Simulation summary

DFT (r2SCAN) run on trinickel aluminide in Pm-3m, P at a vacancy trap on the Ni sublattice (remark: not checked against measurements; run without spin, though r2SCAN would give the crystal moments) finished: log10 of the vacancies per host atom needed to trap half of the P (100 °C) = -44.9, log10 of the vacancies per host atom needed to trap half of the P (400 °C) = -25.5, log10 of the vacancies per host atom needed to trap half of the P (800 °C) = -16.6
RPBE on rescaled r2SCAN geometries run on intermetallic Ru2Al3 in I4/mmm, P at a vacancy trap on the Ru sublattice (remark: not checked against measurements) finished: log10 of the vacancies per host atom needed to trap half of the P (100 °C) = -52.6, log10 of the vacancies per host atom needed to trap half of the P (400 °C) = -29.5, log10 of the vacancies per host atom needed to trap half of the P (800 °C) = -18.8
RPBE on rescaled r2SCAN geometries run on cobalt disilicide in Fm-3m, P at a vacancy trap on the Co sublattice (remark: not checked against measurements) finished: log10 of the vacancies per host atom needed to trap half of the P (100 °C) = -21.1, log10 of the vacancies per host atom needed to trap half of the P (400 °C) = -11.7, log10 of the vacancies per host atom needed to trap half of the P (800 °C) = -7.3
PBEsol on rescaled r2SCAN geometries run on cobalt aluminide in Pm-3m, P at a vacancy trap on the Al sublattice (remark: not checked against measurements; run without spin, though r2SCAN would give the crystal moments; the small cell strains the interstitial, raising its energy) finished: log10 of the vacancies per host atom needed to trap half of the P (100 °C) = -110.1, log10 of the vacancies per host atom needed to trap half of the P (400 °C) = -60.9, log10 of the vacancies per host atom needed to trap half of the P (800 °C) = -38.1
RPBE on rescaled r2SCAN geometries run on rhodium aluminide in Pm-3m, P at a vacancy trap on the Rh sublattice (remark: not checked against measurements; the small cell strains the interstitial, raising its energy) finished: log10 of the vacancies per host atom needed to trap half of the P (100 °C) = -48.2, log10 of the vacancies per host atom needed to trap half of the P (400 °C) = -26.8, log10 of the vacancies per host atom needed to trap half of the P (800 °C) = -16.9